Computed values

Crystal; Space group; Case; Method; Remark; Result
GaTi3Mn2S8; R-3m, rhombohedral; lattice parameters set to Mn2Cr3GaS8 values; r²SCAN; doubtful; "elastic constant C44 20.21 GPa; ν_H 0.377; aggregate compressional wave velocity V_P 5.851 km/s; speed of sound (shear waves, polycrystal) 2.599 km/s; Debye temperature from elastic constants 329.0 K"
AlGaCuNi; F-43m, cubic; -; HSE; -; ΔE_f -0.37 eV per atom
SrCaNi2O4; I4/mmm; -; GGA-PBEsol; -; net magnetization 0.10 μB/atom
Sn7Au2Ca; I4/mmm, tetragonal; -; MACE-MPA-0 (machine-learned potential); -; V/N 26.8 Å³/atom
SnPb3S3Te; Amm2, orthorhombic; -; r²SCAN; -; ΔE_f -0.53 eV per atom
Zn2CaO3; Immm, orthorhombic; lattice parameters set to SrZn2O3 values; mBJ; -; orientationally averaged effective hole mass (harmonic average) 1.397 m_0
In3Ga2AsSb4; R3m; -0.5% biaxial strain in the (0001) plane; r²SCAN; -; V/N 31.1 Å³/atom
tetragonal WSrO4; -; (110) in-plane biaxial strain of -3.6%; PET-OMAD-S (machine-learned potential); -; "energy difference ΔE with respect to the unstrained lattice 11.70 meV/atom; average in-plane stress (σ_xx + σ_yy)/2 (tensile > 0) -3.252 GPa"
Al4CuCo3; Pmmm, orthorhombic; -; vdW-DF-cx; doubtful: it includes the strain energy of another functional's geometry; ΔE_f -0.49 eV per atom
rutile RuO2; -; -; GGA-PBEsol; -; "elastic constant C33 579.0 GPa; elastic constant C44 115.4 GPa; ν_H 0.347"
GaBN2; P-4m2, tetragonal; uniaxially strained by +2% along [110], zero transverse strain; DFT-LDA; -; calculated E_g (direct) 3.445 eV
Sr4TeSe3; P4/mmm, tetragonal; -; GGA-PBEsol; -; V/N 31.5 Å³/atom